First-principles data

r2SCAN+rVV10 run on RbKTe2 (space group P-62m, #189) finished: per-atom electron population of the occupied Rb(4p) states = 6.0, centroid of the occupied Rb 4p PDOS (E_VBM = 0) = -11.02 eV, per-atom electron population of the occupied K(3p) states = 6.0, centroid of the occupied K 3p PDOS (E_VBM = 0) = -14.12 eV, per-atom electron population of the occupied Te(5s) states = 1.8, centroid of the occupied Te 5s PDOS (E_VBM = 0) = -10.18 eV
r²SCAN run on KAu2F7 (space group C2/c, #15) finished: per-atom electron population of the occupied K(3p) states = 6.0, centroid of the occupied K 3p PDOS (E_VBM = 0) = -9.89 eV, per-atom electron population of the occupied Au(5d) states = 8.6, centroid of the occupied Au 5d PDOS (E_VBM = 0) = -2.75 eV, per-atom electron population of the occupied F(2p) states = 5.6, centroid of the occupied F 2p PDOS (E_VBM = 0) = -2.74 eV
r2SCAN+rVV10 run on K4CeY3Se8 (space group R-3m, #166) finished: per-atom electron population of the occupied Se(4p) states = 4.9, centroid of the occupied Se 4p PDOS (E_VBM = 0) = -2.92 eV
r2SCAN+rVV10 run on C15H19ClO3 (space group P-1, #2) finished: per-atom electron population of the occupied C(2p) states = 2.8, centroid of the occupied C 2p PDOS (E_VBM = 0) = -4.47 eV, per-atom electron population of the occupied H(1s) states = 0.7, centroid of the occupied H 1s PDOS (E_VBM = 0) = -4.88 eV, per-atom electron population of the occupied O(2p) states = 4.5, centroid of the occupied O 2p PDOS (E_VBM = 0) = -3.46 eV
r2SCAN+rVV10 run on C12H8AgF3N2O4S (space group P-1, #2) finished: per-atom electron population of the occupied F(2p) states = 5.1, centroid of the occupied F 2p PDOS (E_VBM = 0) = -6.74 eV
r²SCAN run on La4NiSi3 (space group Pmm2, #25) finished: per-atom electron population of the occupied La(5d) states = 2.2, centre of gravity of the occupied La 5d states with respect to the Fermi energy = -1.83 eV, per-atom electron population of the occupied La(4f) states = 0.1, centre of gravity of the occupied La 4f states with respect to the Fermi energy = -1.47 eV, per-atom electron population of the occupied Ni(3d) states = 8.9, centre of gravity of the occupied Ni 3d states with respect to the Fermi energy = -1.84 eV
r²SCAN run on Sc3Mo3Ru10B4 (space group Amm2, #38) finished: per-atom electron population of the occupied Sc(3d) states = 1.8, centre of gravity of the occupied Sc 3d states with respect to the Fermi energy = -2.22 eV, per-atom electron population of the occupied Mo(4d) states = 5.0, centre of gravity of the occupied Mo 4d states with respect to the Fermi energy = -3.21 eV, per-atom electron population of the occupied Ru(4d) states = 7.2, centre of gravity of the occupied Ru 4d states with respect to the Fermi energy = -2.84 eV
r2SCAN+rVV10 run on RbAuI6 (space group P-1, #2) finished: per-atom electron population of the occupied Rb(4p) states = 6.0, centroid of the occupied Rb 4p PDOS (E_VBM = 0) = -10.29 eV, per-atom electron population of the occupied Au(5d) states = 9.4, centroid of the occupied Au 5d PDOS (E_VBM = 0) = -4.28 eV, per-atom electron population of the occupied I(5p) states = 5.2, centroid of the occupied I 5p PDOS (E_VBM = 0) = -1.78 eV
r²SCAN run on NaLiCO3 (space group P-62m, #189) finished: per-atom electron population of the occupied C(2p) states = 1.4, centroid of the occupied C 2p PDOS (E_VBM = 0) = -5.96 eV, per-atom electron population of the occupied O(2p) states = 4.9, centroid of the occupied O 2p PDOS (E_VBM = 0) = -3.08 eV
r2SCAN+rVV10 run on CuNiMnSe3 (space group P21/m) finished: per-atom electron population of the occupied Cu(3d) states = 9.6, centre of gravity of the occupied Cu 3d states with respect to the Fermi energy = -2.80 eV, per-atom electron population of the occupied Ni(3d) states = 8.7, centre of gravity of the occupied Ni 3d states with respect to the Fermi energy = -2.31 eV, per-atom electron population of the occupied Mn(3d) states = 5.5, centre of gravity of the occupied Mn 3d states with respect to the Fermi energy = -3.12 eV
r²SCAN run on TaV2Al (space group P4/mmm) finished: per-atom electron population of the occupied Ta(5d) states = 4.2, centre of gravity of the occupied Ta 5d states with respect to the Fermi energy = -2.13 eV, per-atom electron population of the occupied V(3d) states = 3.9, centre of gravity of the occupied V 3d states with respect to the Fermi energy = -1.76 eV, per-atom electron population of the occupied Al(3p) states = 2.5, centre of gravity of the occupied Al 3p states with respect to the Fermi energy = -2.84 eV
r²SCAN run on Hf2Zr3Zn (space group P4/mmm, #123) finished: per-atom electron population of the occupied Hf(5d) states = 3.0, centre of gravity of the occupied Hf 5d states with respect to the Fermi energy = -1.48 eV, per-atom electron population of the occupied Zr(4d) states = 3.2, centre of gravity of the occupied Zr 4d states with respect to the Fermi energy = -1.50 eV, per-atom electron population of the occupied Zn(3d) states = 9.9, centre of gravity of the occupied Zn 3d states with respect to the Fermi energy = -7.31 eV